1. (101) surface of α-cristobalite SiO2 with 4.9 Q³ silanols/nm², band of the Si-O stretch of OH bonded to Si (mixed with the motion of the slab's own bonds; the lower in wavenumber of 2 such; one mode per cell) at the reacting site after the step O-SiMe3* + AlMe2(OiPr) → O-AlMe(OiPr)* + SiMe4 (earlier: SiMe3(NMe2) binds at O-H and loses NMe2 as HNMe2), slab model with a cell area of 1.6 nm²: PBEsol (remark: not checked against measurements; the product may have lower forms; rough, from few k-points) IR band intensity per simulation cell (sum over both field directions parallel to the surface) 130 km/mol